Compound  System  Method  Remark  γ_surf [J/m^2]  lab value
Ni(111)  8.0 Å film  LDA  doubtful: it includes the strain energy of another functional's geometry  2.53  Ni (Fm-3m): mean surface energy = 2.28 J/m² (solid-vapor surface)